DFT results

Calculations on N2TaY (P63/mmc, No. 194) with r2SCAN+rVV10 yield a weight gain in the first step of magnesium uptake of 2.0 %.

With r2SCAN, we obtain for C3KY (Pmmn, No. 59) a weight gain in the first step of magnesium uptake of 162.5 %.